Calculated properties

crystal & system & method & remark & result \\
\hline
thermal ALD of MoSi2 on Si-terminated hexagonal MoSi2(10-11) from MoH2Cp2, then SiH3N(CH3)2 & doses: 10 Pa for 2 s then 100 Pa for 10 s, with 5 s purges & a mean-field microkinetic model on optB88-vdW//rev-vdW-DF2 (worse than guessing on published processes) & this model missed its lab check; growth from the precursor alone may be false; the model has no sink for the precursor's carbon, so any that stays limits growth; saturation is unsure, as dense layers rebuild the surface; no growth of MoSi2, with solid C favoured; that may be false, as this functional puts deposition too far uphill; not yet steady & net Mo growth per cycle (300 °C) 0.0067 atoms/nm²; net Si growth per cycle (300 °C) 0.018 atoms/nm² \\
thermal ALD of Mo on Mo(110) from Mo(C6H6)2, then NH3, then H2 & doses: 10 Pa for 2 s then 100 Pa for 10 s then 100 Pa for 10 s, with 5 s purges & a mean-field microkinetic model on optB88-vdW//rev-vdW-DF2 (worse than guessing on published processes) & this model missed its lab check; the model has no sink for the precursor's carbon, so any that stays limits growth; unlimited, CVD-like growth from an endless supply of gas, with solid MoN favoured & net Mo growth per cycle (100 °C) 34 atoms/nm² \\